{"formula": "tetragonal NbPd2Cu", "sg": "I4/mmm", "xc": "r²SCAN", "absorption cross section per unit volume of a small sphere in water from 400 to 700 nm [μm²/μm³]": 9.1, "absorption cross section per unit volume of a small sphere in water from 700 to 1350 nm [μm²/μm³]": 4.0}
{"formula": "rhombohedral ErHCl", "sg": "R-3m", "xc": "r2SCAN+rVV10", "absorption cross section per unit volume of a small sphere in water from 400 to 700 nm [μm²/μm³]": 16, "absorption cross section per unit volume of a small sphere in water from 700 to 1350 nm [μm²/μm³]": 6.2}
{"formula": "orthorhombic AgZrSnS4", "sg": "Imma", "xc": "r²SCAN", "absorption cross section per unit volume of a small sphere in water from 400 to 700 nm [μm²/μm³]": 11, "absorption cross section per unit volume of a small sphere in water from 700 to 1350 nm [μm²/μm³]": 3.1}
{"formula": "tetragonal Ca4AgZn", "sg": "P4/mmm", "xc": "r²SCAN", "absorption cross section per unit volume of a small sphere in water from 400 to 700 nm [μm²/μm³]": 59, "absorption cross section per unit volume of a small sphere in water from 700 to 1350 nm [μm²/μm³]": 5.2}
{"formula": "tetragonal CaIrBi2", "sg": "P4/nmm", "xc": "r2SCAN+rVV10", "absorption cross section per unit volume of a small sphere in water from 400 to 700 nm [μm²/μm³]": 22, "absorption cross section per unit volume of a small sphere in water from 700 to 1350 nm [μm²/μm³]": 5.4}
{"formula": "orthorhombic ordered Hf0.5Ti0.5Si", "sg": "Pmc21", "xc": "r²SCAN", "absorption cross section per unit volume of a small sphere in water from 400 to 700 nm [μm²/μm³]": 14, "absorption cross section per unit volume of a small sphere in water from 700 to 1350 nm [μm²/μm³]": 5.1}
{"formula": "tetragonal LaMgIn6", "sg": "P4/mmm", "xc": "r²SCAN", "absorption cross section per unit volume of a small sphere in water from 400 to 700 nm [μm²/μm³]": 12, "absorption cross section per unit volume of a small sphere in water from 700 to 1350 nm [μm²/μm³]": 2.0}
{"formula": "cubic Ba4SrPa3O12", "sg": "Im-3m", "xc": "r²SCAN", "absorption cross section per unit volume of a small sphere in water from 400 to 700 nm [μm²/μm³]": 0.72, "absorption cross section per unit volume of a small sphere in water from 700 to 1350 nm [μm²/μm³]": 0.30}